Simulation summary

r2SCAN with HSE06 band edges predicts that an interstitial Au atom in orthorhombic strontium bismuth tantalum oxide (Cmc2₁) (remark: a lower state may be missing; spin-orbit coupling matters here, and is left out; less sure for a partly filled d or f shell; the host's gap is unsure) has a charge-state transition level (+3/+1) referenced to the VBM of 1.69 eV, a charge-state transition level (+3/+1) under the CBM of 2.08 eV, a charge-state transition level (+1/−1) referenced to the VBM of 3.18 eV and a charge-state transition level (+1/−1) under the CBM of 0.59 eV. r2SCAN+rVV10 gives the short-circuited TiN(111)/Pca2_1-ZrO₂(001)/TiN(111) heterostructure with each electrode terminated by its Ti plane (8 cation planes thick, rock-salt TiN strained to fit the film, abrupt single-domain model, polarization counted from cubic fluorite, with 1 O added for each outermost cation at its top interface, polarized away from the top interface, planes counted from the interface that the polarization points away from) (remark: not checked against measurements) an out-of-plane polar cation–anion displacement in cation layer 7 of 0.24 Å. r2SCAN+rVV10 + harmonic transition-state theory on rescaled r2SCAN geometries and vibrations gives diffusion of interstitial He in TiAl (titanium monoaluminide) (P4/mmm) (direction of minimum diffusivity, lying in the (001) plane) (remark: not checked against measurements; run without spin, though r2SCAN would give the crystal moments; most of the impurity would be trapped at vacancies, so a measured diffusivity would be lower) a log10 of the diffusion coefficient in m²/s at 100 °C of -10.3, a log10 of the diffusion coefficient in m²/s at 400 °C of -8.6, a log10 of the diffusion coefficient in m²/s at 800 °C of -7.8, an Arrhenius activation energy E_a of diffusion at 400 °C of 0.28 eV and a log₁₀[D₀/(m² s⁻¹)] at 400 °C of -6.5. TASK on r2SCAN geometries gives Al-site-doped AlAs (F-43m) with 6.8×10²⁰ Ge atoms per cm³ (3.12% of that sublattice) (periodically repeated neutral dopants, lattice constants fixed at the undoped r2SCAN values, no SOC) (remark: not checked against measurements; other states lie between the host-like edges) a computed doped-supercell band gap (filled to empty bands, sampled k-points) of 0.052 eV. r2SCAN+rVV10 predicts that the band of the antisymmetric N-H stretch of weakly hydrogen-bonded NH2 bonded to Hf and Si (the lower in wavenumber of 2 such; one mode per cell) at the reacting site after the step N-H* + N-HfCl3* → (N)2HfCl2* + HCl (earlier: HfCl4 binds at N-H and loses Cl as HCl) on β-Si₃N₄(0001) with surface densities of 6.0 nm⁻² for NH₂ and 6.0 nm⁻² for NH (lateral cell size 1.5 nm²) (remark: such values missed their lab check in r2SCAN+rVV10; the product may have lower forms; rough for a hydrogen-bonded group) has a Morse estimate of the anharmonic vibrational wave number of 3332 1/cm. r2SCAN molecular dynamics gives the recoil ejection of MoO from the surface of O-substituted monolayer MoS₂ (8.6 O per nm² on S sites) (collective outward surface-normal recoil of 18.8 eV on MoO with its co-shared ligands, 3 Mo-S, 2 Mo-O and 2 O-Mo substrate bonds, Mo 1.63 Å below the highest atom, 1.40 nm² cell, 0 K, one trajectory) a potential energy change ΔV at 86.98 fs along the trajectory of 12.61 eV, a potential energy change ΔV at 107.1 fs along the trajectory of 11.65 eV, a potential energy change ΔV at 129.14 fs along the trajectory of 12.31 eV, a potential energy change ΔV at 153.56 fs along the trajectory of 12.44 eV, a potential energy change ΔV at 179.08 fs along the trajectory of 12.50 eV and a potential energy change ΔV at 206.17 fs along the trajectory of 13.84 eV. r2SCAN+rVV10 gives the reaction SiH2(NHtBu)2 → SiH2(NHtBu)* + NHtBu* (dissociative adsorption) on bare Si(100), with buckled dimers (p(2×2)) (1.18 nm² cell) a vibrational zero-point contribution to the adsorption energy ΔE_ads in the pre-reaction complex of 0.04 eV and a ΔZPE_rxn (separated reactants → product) of 0.00 eV. r2SCAN+rVV10 gives the band of the Ga-O stretch of O bonded to Ga and Si (mixed with the antisymmetric Si-Cl stretch of Cl bonded to Si; one mode per cell) at the reacting site before the step O-H* + O-Si(SiCl3)Cl2* → (O)2Si(SiCl3)Cl* + HCl (earlier: Si2Cl6 binds at O-H and loses Cl as HCl; SiCl3 = trichlorosilyl) on InGaZnO₄ (amorphous, surface OH: 6.9 nm⁻²) (lateral cell size 1.2 nm²) (remark: one small patch, and a learned potential made the glass) a mean bond distance of the stretching bonds of 1.814 Å, a bond-parallel Cartesian force constant k_∥ between the two bonded atoms of 15.3 eV/Å² and a weight of the assigned motion in the band of 39 %. rev-vdW-DF2//r2SCAN+rVV10 predicts that acetylacetone (enol) adsorbed on fluorinated hexagonal La2O3(0001), with 15.0 F per nm² (molecularly adsorbed at 0.83 per nm²) (remark: not checked against measurements; one of several forms of this termination; the surface is metastable, as it has a lower form) has an electronic adsorption energy ΔE_ads, exothermic negative of -1.02 eV. HSE06 on r2SCAN geometries gives an O atom (neighbours Ga at 1.80 Å (which has 4 O), In at 2.05 Å (5 O), Zn at 2.08 Å (5 O); 2.51 Å from the defect) at an O vacancy holding two H (charge 0; as two H on metals; the missing O was bonded to 1 Ga and 3 Zn; nearest metals Zn at 1.9 Å, Zn at 2.0 Å, Zn at 2.5 Å, Ga at 3.2 Å and Zn at 3.3 Å) in amorphous 2:1:3 indium-gallium-zinc oxide (remark: such values missed their lab check; a learned potential made the glass) a ¹⁷O quadrupole coupling constant (C_Q) of 4.49 MHz and an EFG asymmetry parameter η of 0.65. r2SCAN+rVV10 gives the reaction O-InMe2* + OH → O-InMe(OH)* + Me (ligand's substitution by a radical; following O-H* + InMe3 → O-InMe2* + CH4; the grafted In is bonded to one O and one OH of the surface) on hydroxylated bixbyite In₂O₃(111) (3.4 bridging OH nm⁻²) (1.78 nm² slab cell) (remark: other bonds change too) a ZPE contribution to the overall reaction energy, with reactants and products both at infinite separation of -0.06 eV. r2SCAN predicts that substitutional P on Sc sites at the Al₃Sc(111)/TaN(0001) interface (WC-type TaN, Ta-terminated) (one impurity atom per 0.87 nm², near-coincidence match of 1:4 surface cells, in-plane rotation 0°, misfit accommodated by straining TaN -1.6% and -1.6%) (remark: not checked against measurements; an idealized interface, with no sites tried inside the TaN; the host has moments that may be an artifact; the conductor would break within itself first) has an E_seg^surf for solute left on TaN after separation (reference: substitutional site in bulk Al₃Sc, negative if bound) of -2.92 eV. rev-vdW-DF2 with spin-orbit coupling gives a bilayer of HfSSe (S-Hf-Se from the bottom) on HfSSe (Se-Hf-S from the bottom) in AcB CaB stacking (site letters run upward through the stack, cations lowercase and anions uppercase) (remark: not checked against measurements) an E_v(Γ) vs. top-surface vacuum level of -5.757 eV, a fraction of the VBM state localized on layer 1 from the bottom of 35 %, a fraction of the VBM state localized on layer 2 from the bottom of 65 %, a CB edge position (M point) vs. top vacuum level of -5.251 eV, a CBM weight on layer 1 from the bottom of 71 % and a CBM weight on layer 2 from the bottom of 29 %. HSE06 on r2SCAN geometries predicts that GeTe (R3m) (polar rhombohedral structure, in tension along [2-1-10], other stresses relaxed) (remark: past the first instability in r2SCAN; on a coarse k-mesh that may miss the band edges) has a bandgap at the r2SCAN peak stress of 0.00 eV. ωB97M-V//ωB97X-D3(BJ) gives Ir(hfac)(CO)₂ + CH₃OH → IrH(CH₃O)(hfac)(CO)₂ (gas phase, oxidative addition) (hfac: hexafluoroacetylacetonate) (remark: this method missed its lab check on transition metals' reaction enthalpies) an enthalpy change of the reaction at 298 K of 26.0 kJ/mol, a Gibbs free energy of reaction at 100 °C and 1 bar of 90.4 kJ/mol, a Gibbs free energy of reaction at 200 °C and 1 bar of 108.1 kJ/mol, a Gibbs free energy of reaction at 300 °C and 1 bar of 125.7 kJ/mol and a Gibbs free energy of reaction at 400 °C and 1 bar of 143.2 kJ/mol. ωB97X-D3(BJ) predicts that TaI₅ + BCl₃ → TaClI₄ + BCl₂I (gas-phase ligand exchange) has an interatomic distance R(Ta-Cl) of the newly created bond in the first product of 2.31 Å, a Ta–Cl Mayer bond order in the first product (new bond) of 1.17, a Hirshfeld charge q(Ta) in the first product of 0.38 e, a d(B–I) of the new bond in the second product of 2.11 Å, a Mayer's bond order for the new boron-iodine bond in the second-listed product of 1.32 and a Hirshfeld atomic charge of B in the second reaction product of 0.11 e. transition-state theory on rev-vdW-DF2//r2SCAN+rVV10 predicts that the reaction O-H* + VCp2 → O-V(C5H5)* + CpH (first ligand exchange) on hydroxylated α-cristobalite SiO₂(101) with 4.9 single silanols per nm² (1.63 nm² slab cell) (remark: r2SCAN+rVV10 missed its lab check on barriers; a second program differs on some of this step's energies; the products lie above the transition state) has a log10[k(100 °C)/s⁻¹], starting from the adsorbed state of -0.5, a log10[k(200 °C)/s⁻¹], starting from the adsorbed state of 2.2, a log10[k(300 °C)/s⁻¹], starting from the adsorbed state of 4.1 and a log10[k(400 °C)/s⁻¹], starting from the adsorbed state of 5.3. RPBE//rev-vdW-DF2 gives the reaction HCOOH* → CHOH* + O* on Rh(211) precovered with 1.7 (EtCp) per nm² (1.78 nm² cell) (remark: the clean surface's cell may differ in width) a change in apparent activation energy relative to the clean surface, both measured from the gas phase of 0.09 eV. r2SCAN+rVV10 predicts that tetragonal (P4mm) BaTiO₃(001) sandwiched between short-circuited Pt(001) electrodes (17 cation planes, TiO₂-terminated, fcc Pt strained to the film, abrupt single-domain model, Sn in place of all the outermost cations at the top interface, polarized toward the top interface) (remark: not checked against measurements; carriers spilled into the film in r2SCAN+rVV10, so barriers and fields reflect a pinned band edge, not the interface in the reference capacitor) has a Δ(E_CBM − E_F) at the top interface relative to the stoichiometric termination of 1.93 eV. optB88-vdW//rev-vdW-DF2 gives the reaction Ru(C2H5)Cp(CO)2* → Ru(C2H5)(CO)2* + (Cp)* on Ru(0001) precovered with 5.0 O per nm² (simulation cell of 1.59 nm² in the surface plane) (remark: the same calculation in rev-vdW-DF2 missed its lab check on clean surfaces' barriers; the barrier may be too high, as the path starts above the reactants' lowest state; DFT didn't follow the whole path) an activation barrier relative to the adsorbed reactant of 1.14 eV and a saddle-point energy with respect to the gaseous reactant of -1.02 eV. r2SCAN+rVV10 predicts that the etch step (*Ge)GeF3 + F(g) → *Ge• + GeF4(g) (F• breaking the last Ge-Ge back bond; once the site has reacted with 2 HF) on mono-H-terminated Ge(110), one H per top-layer Ge (lateral cell area of 1.36 nm²) (remark: not checked against measurements) has a reaction energy from the separated reactants to the separated products of -3.25 eV, an E(adsorbed products) − E(separated reactants) of -3.57 eV and a ΔE_des of the gaseous product of 0.31 eV. r2SCAN gives an O atom (bonded to 2 Ga and 1 Zn; 2.78 Å from the defect) at an O vacancy holding one H (charge +1; as H on metal; the missing O was bonded to 3 Ga; nearest metals Ga at 1.8 Å, Ga at 1.9 Å, Ga at 2.9 Å, Ga at 3.5 Å and Zn at 3.5 Å) in non-crystalline Ga-Zn oxide of metal composition Ga:Zn = 2:1 (remark: not checked against measurements; a learned potential made the glass; without the cell's charged background, about 0.2 eV higher per unit of positive charge; with the core hole its sign may differ) an O 1s binding energy shift without final-state effects, relative to the O average in the defect-free film of -0.16 eV and an initial-state O 1s core-level binding energy shift relative to the same atom in the defect-free structure of 0.21 eV. HISS + one-dimensional multiphonon theory with HSE06 coupling predicts that a missing Ge atom in rutile germanium oxide (M_tot = 2 μ_B at q = -2, M_tot = 1 μ_B at q = -3) (remark: from an extrapolated curve; other routes probably dominate; such values missed their lab check badly, and real capture can be far faster) has a σ_p (direct multiphonon, 300 K, q = -3) of 1e-15 cm². DLPNO-CCSD(T)/CBS//B3LYP-D4 plus ωB97M-V/SMD solvation predicts that the aqueous cleavage of the Si-C bond of Si(OH)3-CH3 (a cluster model of a low-k organosilicate) by HF2⁻ (no further explicit waters, etchant at 1 mol/L, associative path) (remark: this method missed its lab check; B3LYP-D4 and ωB97M-V disagree, so the saddle may be misplaced; with so few waters the barrier may be far off) has a Gibbs energy of activation at 25 °C taken as the largest increase from the reactants or any preceding minimum of 143.7 kJ/mol and a log10 of the pseudo-first-order Eyring rate constant per bond in s⁻¹ at 25 °C and 1 mol/L etchant of -12.4. r2SCAN gives a Ga atom (bonded to 4 O; 2.80 Å from the defect) at interstitial H (charge +1; as a hydroxyl; nearest metals Zn at 2.3 Å, Zn at 2.4 Å, Ga at 2.8 Å, Zn at 3.1 Å and Ga at 3.2 Å) in amorphous 1:1:2 indium-gallium-zinc oxide (remark: not checked against measurements; a learned potential made the glass; without the cell's charged background, about 0.2 eV higher per unit of positive charge; with the core hole its sign may differ) a Ga 1s binding energy shift without final-state effects, relative to the Ga average in the defect-free film of 0.28 eV and an initial-state Ga 1s core-level binding energy shift relative to the same atom in the defect-free structure of -0.08 eV. HSE06 predicts that an O vacancy in the interface region of SiO₂ on Si(001), model 3 (5.6 Å from interface 1 on the amorphous SiO₂ side, bonded to 2 Si atoms, E_F at the valence-band top of Si, relative to molecular O₂) (remark: one site in one model; includes a wider rearrangement of the stack; not converged with the cell's size; not checked against measurements) has a ΔE_f, charge state +2 of 6.36 eV. r2SCAN+rVV10 predicts that the removal of one surface atom as HfCl4(g) on HCl-exposed a-HfO₂ (initially 6.7 OH/nm²), HCl uptake 6.7 nm⁻² (lateral cell area of 1.20 nm²) (remark: not checked against measurements; a rebuilt layer, which a real surface needn't reach; an upper bound; one patch of a glass that a learned potential made) has a lowest-energy removal cost among the sites examined, any ligands taken off the surface of 4.09 eV. ωB97M-V/SMD//B3LYP-D4 with 12 explicit outer waters gives aqueous [TeF2(OH)3]⁻ (square pyramidal, singlet) a combined IAO charge of all outer-sphere H2O molecules of -0.23 e. HISS gives a regular Si-O bond near the interface of Al₂O₃ on 4H-SiC(0001) (0.0 Å into the amorphous Al2O3 from interface 1, the Si face, (0001), of 4H-SiC against Al2O3, total charge 0, reaction: Si-O + H2 → Si-H + H-O) (remark: one path at one site in one model; not checked against measurements) an E_a,fwd of 2.49 eV, a reverse barrier of 1.35 eV and an energy of the final state relative to the initial state of 1.14 eV. r2SCAN+rVV10//rev-vdW-DF2 predicts that SiH₂Cl₂* → SiH₂Cl* + Cl* on Ru/Si-terminated CsCl-type RuSi(110) with 7.2 Cl/nm² preadsorbed (simulation cell of 0.97 nm² in the surface plane) (remark: the same calculation in rev-vdW-DF2 missed its lab check on clean surfaces' barriers; the layer rearranges into a higher form than its reference, and a lower one may exist; the saddle has no imaginary mode on a rigid slab; the surface itself rearranges; the saddle is mainly another motion than the bond's breaking) has an activation barrier relative to the adsorbed reactant of 0.94 eV. HSE06 gives a Mg-for-Si substitution complexed with a P-for-C substitution in 4H-carborundum (P6₃mc) (on the quasi-cubic site of C and the quasi-cubic site of Si, net spin 3 μB at charge +2 and 2 μB at charge +1) (remark: the spin is unsure; such energies were too low in their lab check) an E_em for electron capture at q = +2 (vertical, if radiative) of 2.69 eV and a vertical photoionisation energy for hole release from charge state +2 of 0.45 eV. r2SCAN+rVV10 on rev-vdW-DF2 geometries predicts that an ordered monolayer of the carboxylic acid C7H6O2 (R-COOH → RCOO* + ½ H2, R = phenyl) on clean Ir(111) (4.49 × 10¹⁴ molecules/cm², 2 per cell) (remark: this kind of calculation missed its lab check; such changes were mostly too negative) has a ΔWF upon coating of -2.35 eV.